First-principles data

C_O with added H near the a-Al₂O₃/a-InGaZn₄O₇ interface (1.9 Å deep in a-InGaZn₄O₇, measured from interface 1) was studied in HISS (remark: one site in one model; the glass itself may hold the carrier; the passivant doesn't stay bonded at the defect; includes a wider rearrangement of the stack; an unsure charge correction; the same calculation in HSE06 missed its lab check), where its transition level above valence band of amorphous InGaZn4O7 (+7/0) equals 2.96 eV.

interstitial O near the interface of amorphous HfO2 on amorphous InGaZn4O7 (0.5 Å into the amorphous InGaZn4O7 from interface 1, bonded to 1 Ga + 1 In + 2 Zn at charge 0, bonded to 1 Ga + 1 In + 2 Zn at charge -2) was studied in TASK (remark: one site in one model; a metastable level in HSE06; the glass itself may hold the carrier; includes a wider rearrangement of the stack; the defect moves or rebonds away from this site; the same calculation in HSE06 missed its lab check), where its transition level above valence band of amorphous InGaZn4O7 (0/-1) equals 0.93 eV and its transition level above valence band of amorphous InGaZn4O7 (-1/-2) equals 0.80 eV.